Within rev-vdW-DF2, an ordered monolayer of the phosphonic acid C11H25O4P (R-PO(OH)2 → RPO3H* + ½ H2, R = 11-hydroxyundecyl) on bare (110)-oriented RuAl surface (remark: this kind of calculation missed its lab check; r2SCAN+rVV10's magnetism here may be an artefact) is found to have a surface coverage giving the lowest energy per molecule, out of 3.19 and 3.99 of 3.19 molecules/nm².
Within BEEF-vdW on rev-vdW-DF2 geometries, an ordered monolayer of the phosphonic acid C11H26NO3P (R-PO(OH)2 → RPO3H* + H*, R = 11-aminoundecyl, H* on a surface anion) on bare monoclinic ZrO2(-111) (remark: this kind of calculation missed its lab check; at one density or more, a proton has passed between the heads, so the equation gives their average form; at one density or more, protons moved, so the layer isn't quite the equation's product) is found to have a surface coverage giving the lowest energy per molecule, out of 2.25 and 4.51 of 2.25 molecules/nm².
Within optB88-vdW on rev-vdW-DF2 geometries, an ordered monolayer of the thiol C12H10S (R-SH → RS* + ½ H2, R = biphenyl-4-yl) on bare (0001)-oriented cobalt surface (remark: this kind of calculation missed its lab check) is found to have a grafting density σ with minimum energy per molecule (σ = 3.17, 3.81 or 4.76) of 3.17 molecules/nm².
An ordered monolayer of the aminosilane C15H33NSi (O-H* + R-SiMe2(NMe2) → O-SiMe2R* + HNMe2, R = undec-10-enyl) on 4H-SiC(0001), with one OH on each top Si atom was studied in optB88-vdW on rev-vdW-DF2 geometries (remark: this kind of calculation missed its lab check; on the hexagonally stacked one of this polytype's two terraces; at one density or more, the reference surface relaxed to a lower form), where its grafting density σ with minimum energy per molecule (σ = 2.04, 2.44 or 3.05) equals 2.04 molecules/nm².
Within BEEF-vdW on rev-vdW-DF2 geometries, an ordered monolayer of the thiol C4H10S (R-SH → RS* + ½ H2, R = butyl) on bare (110)-oriented copper surface (remark: this kind of calculation missed its lab check; without the metal adatoms that real thiolates bind) is found to have a grafting density σ with minimum energy per molecule (σ = 3.72, 4.46 or 5.58) of 4.46 molecules/nm².
Within r²SCAN+rVV10 on rev-vdW-DF2 geometries, an ordered monolayer of the phosphonic acid C8H19O3P (R-PO(OH)2 → RPO3H* + ½ H2, R = octyl) on bare (101̄0)-oriented ruthenium surface (remark: this kind of calculation missed its lab check) is found to have a surface coverage giving the lowest energy per molecule, out of 3.49 and 4.36 of 4.36 molecules/nm².
An ordered monolayer of the phosphonic acid C11H23O3P (R-PO(OH)2 → RPO3H* + ½ H2, R = undec-10-enyl) on bare (111)-oriented iridium surface was studied in r²SCAN+rVV10 on rev-vdW-DF2 geometries (remark: this kind of calculation missed its lab check), where its grafting density σ with minimum energy per molecule (σ = 3.93, 4.49 or 5.24) equals 4.49 molecules/nm².
Within BEEF-vdW on rev-vdW-DF2 geometries, an ordered monolayer of the phosphonic acid C11H25O4P (R-PO(OH)2 → RPO3H* + H*, R = 11-hydroxyundecyl, H* on a surface anion) on clean rutile SnO₂ (110) surface (remark: this kind of calculation missed its lab check; sensitive to the slab's thickness; at one density or more, not every molecule is bonded to the surface; at one density or more, a proton has passed between the heads, so the equation gives their average form; at one density or more, protons moved, so the layer isn't quite the equation's product) is found to have a grafting density σ with minimum energy per molecule (σ = 2.33, 3.11 or 4.66) of 2.33 molecules/nm².
Within optB88-vdW on rev-vdW-DF2 geometries, an ordered monolayer of the phosphonic acid C12H24F3O3P (R-PO(OH)2 → RPO3H* + H*, R = 12,12,12-trifluorododecyl, H* on a surface anion) on clean rutile TiO₂ (110) surface (remark: this kind of calculation missed its lab check; sensitive to the slab's thickness; at one density or more, not every molecule is bonded to the surface; at one density or more, protons moved, so the layer isn't quite the equation's product) is found to have a grafting density σ with minimum energy per molecule (σ = 2.61, 3.49 or 3.92) of 2.61 molecules/nm².
Within BEEF-vdW on rev-vdW-DF2 geometries, an ordered monolayer of the phosphonic acid C11H25O3P (R-PO(OH)2 → RPO3H* + ½ H2, R = undecyl) on bare Ag(111) (remark: this kind of calculation missed its lab check) is found to have a grafting density σ with minimum energy per molecule (σ = 3.47, 3.97 or 4.63) of 3.97 molecules/nm².
An ordered monolayer of the carboxylic acid C19H38O2 (R-COOH → RCOO* + H*, R = octadecyl, H* on a surface anion) on bare β-Ga₂O₃(010) was studied in BEEF-vdW on rev-vdW-DF2 geometries (remark: this kind of calculation missed its lab check), where its grafting density σ with minimum energy per molecule (σ = 1.46, 2.91 or 4.37) equals 1.46 molecules/nm².
Within BEEF-vdW on rev-vdW-DF2 geometries, an ordered monolayer of the thiol C11H25NS (R-SH → RS* + ½ H2, R = 11-aminoundecyl) on bare (111)-oriented aluminum surface (remark: this kind of calculation missed its lab check) is found to have a grafting density σ with minimum energy per molecule (σ = 3.63, 4.15 or 4.84) of 3.63 molecules/nm².
An ordered monolayer of the amine C8H19N (R-NH2 → RNH2*, R = octyl) on bare (111)-oriented palladium surface was studied in r²SCAN+rVV10 on rev-vdW-DF2 geometries (remark: this kind of calculation missed its lab check; r2SCAN+rVV10's magnetism here may be an artefact), where its grafting density σ with minimum energy per molecule (σ = 3.81, 4.36 or 5.09) equals 3.81 molecules/nm².
An ordered monolayer of the carboxylic acid C5H10O2 (R-COOH → RCOO* + ½ H2, R = butyl) on bare (110)-oriented niobium surface was studied in optB88-vdW on rev-vdW-DF2 geometries (remark: this kind of calculation missed its lab check; at one density or more, a carboxylate has bent over, and binds through its carbon too), where its grafting density σ with minimum energy per molecule (σ = 3.72, 4.34 or 5.21) equals 3.72 molecules/nm².
Within rev-vdW-DF2, an ordered monolayer of the thiol C18H38S (R-SH → RS* + H*, R = octadecyl, H* on a surface anion) on bare tetragonal SrTiO3(001), SrO-ended (remark: this kind of calculation missed its lab check; at one density or more, protons moved, so the layer isn't quite the equation's product) is found to have a surface coverage giving the lowest energy per molecule, out of 3.3 and 4.95 of 3.30 molecules/nm².
Within r²SCAN+rVV10 on rev-vdW-DF2 geometries, an ordered monolayer of the carboxylic acid C12H24O2 (R-COOH → RCOO* + ½ H2, R = undecyl) on bare (111)-oriented platinum surface (remark: this kind of calculation missed its lab check) is found to have a grafting density σ with minimum energy per molecule (σ = 3.75, 4.28 or 5) of 5.00 molecules/nm².